Computed values

Compound & Space group & Theory & Theoretical band gap [eV] \\
\hline
Sn3GeO4 & Pm & r2SCAN & 1.71 \\